Computed values

Compound  Space group  Method  Result  measured
Y₄Ga₂N  I4/mmm  phonons alone in r²SCAN, at 300 K  mean free path of electrons at 300 K in r2SCAN, with any correction for spin-orbit coupling 4.8 nm; phonon-limited resistivity at 300 K in r2SCAN, with any correction for spin-orbit coupling 77.48 μΩ cm  -
Sc4N3  R-3m  phonons alone in r²SCAN, at 300 K  mean free path of electrons at 300 K in r2SCAN, with any correction for spin-orbit coupling 12.0 nm; phonon-limited resistivity at 300 K in r2SCAN, with any correction for spin-orbit coupling 23.16 μΩ cm  -
Zr4In2N  I41/amd  phonons alone in r²SCAN, at 300 K  mean free path of electrons at 300 K in r2SCAN, with any correction for spin-orbit coupling 3.4 nm; phonon-limited resistivity at 300 K in r2SCAN, with any correction for spin-orbit coupling 122.74 μΩ cm  -
Hf₂BeB₃  P6/mmm  the Boltzmann equation for a metal (on r²SCAN's electron-phonon coupling, with PBEsol's spin-orbit correction)  mean free path of electrons at 300 K in r2SCAN, with any correction for spin-orbit coupling 15.3 nm; phonon-limited resistivity at 300 K 9.72 μΩ cm; resistivity at 300 K of a square wire 8 nm wide in r2SCAN, with any correction for spin-orbit coupling 23.2 μΩ cm; Drude lifetime of the electrons at 300 K in r2SCAN, with any correction for spin-orbit coupling 19.3 fs; ratio of the highest to the lowest resistivity by direction in r2SCAN, with any correction for spin-orbit coupling 1.36; phonon-limited resistivity at 300 K along the best direction in r2SCAN, with any correction for spin-orbit coupling 8.86 μΩ cm  -
Sc₂GaAl₅  Pmmm  phonons alone in r²SCAN, at 300 K  mean free path of electrons at 300 K in r2SCAN, with any correction for spin-orbit coupling 19.1 nm; phonon-limited resistivity at 300 K in r2SCAN, with any correction for spin-orbit coupling 7.53 μΩ cm  -
W₂C  Pbcn  the Boltzmann equation for a metal (on r²SCAN's electron-phonon coupling, with PBEsol's spin-orbit correction)  mean free path of electrons at 300 K in r2SCAN, with any correction for spin-orbit coupling 3.1 nm; phonon-limited resistivity at 300 K in r2SCAN, with any correction for spin-orbit coupling 45.88 μΩ cm; resistivity at 300 K of a square wire 8 nm wide in r2SCAN, with any correction for spin-orbit coupling 51.8 μΩ cm; Drude lifetime of the electrons at 300 K in r2SCAN, with any correction for spin-orbit coupling 5.7 fs; ratio of the highest to the lowest resistivity by direction in r2SCAN, with any correction for spin-orbit coupling 1.55; phonon-limited resistivity at 300 K along the best direction in r2SCAN, with any correction for spin-orbit coupling 39.65 μΩ cm  -
Y₄Sb₃Te₅  P4̄2m  the Boltzmann equation for a metal (on r²SCAN's electron-phonon coupling, with PBEsol's spin-orbit correction)  mean free path of electrons at 300 K in r2SCAN, with any correction for spin-orbit coupling 14.0 nm; phonon-limited resistivity at 300 K in r2SCAN, with any correction for spin-orbit coupling 23.42 μΩ cm; resistivity at 300 K of a square wire 8 nm wide in r2SCAN, with any correction for spin-orbit coupling 23.0 μΩ cm; Drude lifetime of the electrons at 300 K in r2SCAN, with any correction for spin-orbit coupling 12.1 fs; ratio of the highest to the lowest resistivity by direction 40.94; phonon-limited resistivity at 300 K along the best direction 15.80 μΩ cm  -
CaLa2Si2S2  R-3m  phonons alone in r²SCAN, at 300 K  mean free path of electrons at 300 K in r2SCAN, with any correction for spin-orbit coupling 9.8 nm; phonon-limited resistivity at 300 K in r2SCAN, with any correction for spin-orbit coupling 30.68 μΩ cm  -
Sc2SiS  Cmcm  phonons alone in r²SCAN, at 300 K  mean free path of electrons at 300 K in r2SCAN, with any correction for spin-orbit coupling 6.0 nm; phonon-limited resistivity at 300 K in r2SCAN, with any correction for spin-orbit coupling 38.84 μΩ cm  -
Sc3SiSe2  C2/c  phonons alone in r²SCAN, at 300 K  mean free path of electrons at 300 K in r2SCAN, with any correction for spin-orbit coupling 10.5 nm; phonon-limited resistivity at 300 K 20.18 μΩ cm  -
D023 HfAl₃  -  the Boltzmann equation for a metal (on r²SCAN's electron-phonon coupling, with PBEsol's spin-orbit correction)  mean free path of electrons at 300 K in r2SCAN, with any correction for spin-orbit coupling 16.7 nm; phonon-limited resistivity at 300 K 11.55 μΩ cm; resistivity at 300 K of a square wire 8 nm wide in r2SCAN, with any correction for spin-orbit coupling 28.0 μΩ cm; Drude lifetime of the electrons at 300 K in r2SCAN, with any correction for spin-orbit coupling 20.1 fs; ratio of the highest to the lowest resistivity by direction in r2SCAN, with any correction for spin-orbit coupling 2.00; phonon-limited resistivity at 300 K along the best direction in r2SCAN, with any correction for spin-orbit coupling 9.62 μΩ cm  resistivity = 16.8 μΩ cm (293 K)
HfTi₂B₆  P6/mmm  the Boltzmann equation for a metal (on r²SCAN's electron-phonon coupling, with PBEsol's spin-orbit correction)  mean free path of electrons at 300 K in r2SCAN, with any correction for spin-orbit coupling 36.3 nm; phonon-limited resistivity at 300 K in r2SCAN, with any correction for spin-orbit coupling 7.30 μΩ cm; resistivity at 300 K of a square wire 8 nm wide in r2SCAN, with any correction for spin-orbit coupling 29.1 μΩ cm; Drude lifetime of the electrons at 300 K in r2SCAN, with any correction for spin-orbit coupling 46.4 fs; ratio of the highest to the lowest resistivity by direction in r2SCAN, with any correction for spin-orbit coupling 1.41; phonon-limited resistivity at 300 K along the best direction in r2SCAN, with any correction for spin-orbit coupling 6.59 μΩ cm  -
Pt3Sn2Bi  Cmcm  the Boltzmann equation for a metal (on r²SCAN's electron-phonon coupling, with PBEsol's spin-orbit correction)  mean free path of electrons at 300 K in r2SCAN, with any correction for spin-orbit coupling 5.5 nm; phonon-limited resistivity at 300 K 40.22 μΩ cm; resistivity at 300 K of a square wire 8 nm wide in r2SCAN, with any correction for spin-orbit coupling 62.2 μΩ cm; Drude lifetime of the electrons at 300 K in r2SCAN, with any correction for spin-orbit coupling 7.2 fs; ratio of the highest to the lowest resistivity by direction in r2SCAN, with any correction for spin-orbit coupling 1.33; phonon-limited resistivity at 300 K along the best direction in r2SCAN, with any correction for spin-orbit coupling 36.58 μΩ cm  -
MgSi  P2₁/m  phonons alone in r²SCAN, at 300 K  mean free path of electrons at 300 K in r2SCAN, with any correction for spin-orbit coupling 8.9 nm; phonon-limited resistivity at 300 K 38.28 μΩ cm  -
ScTiN₂  C2/m  phonons alone in r²SCAN, at 300 K  mean free path of electrons at 300 K in r2SCAN, with any correction for spin-orbit coupling 7.0 nm; phonon-limited resistivity at 300 K 18.44 μΩ cm  -
Hf₂CN  R3̄m  the Boltzmann equation for a metal (on r²SCAN's electron-phonon coupling, with PBEsol's spin-orbit correction)  mean free path of electrons at 300 K in r2SCAN, with any correction for spin-orbit coupling 9.6 nm; phonon-limited resistivity at 300 K 11.19 μΩ cm; resistivity at 300 K of a square wire 8 nm wide in r2SCAN, with any correction for spin-orbit coupling 24.8 μΩ cm; Drude lifetime of the electrons at 300 K in r2SCAN, with any correction for spin-orbit coupling 9.1 fs; ratio of the highest to the lowest resistivity by direction in r2SCAN, with any correction for spin-orbit coupling 1.10; phonon-limited resistivity at 300 K along the best direction in r2SCAN, with any correction for spin-orbit coupling 10.85 μΩ cm  -